Computed values

elemental bismuth-IV, (100) plane strained biaxially by +1%, remaining dimensions unchanged | PBEsol | density of states within about 0.2 eV of the Fermi level 0.561 states/eV per atom | mean in-plane stress, positive in tension 1.161 GPa
ordered Mg<sub>0.5</sub>Zn<sub>0.5</sub>F<sub>2</sub> (Cmmm), uniaxial strain ∥ [010]: -1.6% | PBE | calculated smallest direct gap 5.166 eV
Co3Pt2Cu3 (P4mm), -2% biaxial strain in the (001) plane | r²SCAN | magnetic moment 0.8 μB per atom
Ag<sub>2</sub>InScO<sub>4</sub> (P-3m1), (0001) biaxial strain, ε = -1% | PBEsol | volume 14 Å³ per atom
titanium orthosilicate (F-43m) | PBEsol | shear modulus (Hill average) 25.50 GPa | Young's modulus (Hill average) 71.26 GPa | elastic constant C11 138.5 GPa | elastic constant C12 104.6 GPa | elastic constant C44 33.50 GPa
LiHS (Ama2), +4.5% shear strain between [001] and [010] | HSE06 | calculated smallest direct gap 4.632 eV
CuBiTeCl<sub>2</sub> (Cmcm) | MS2 | calculated smallest direct gap 1.357 eV
Ni<sub>2</sub>PdIn<sub>3</sub> (Cmmm), at p = 12 GPa | WC | calculated band gap 0.0 eV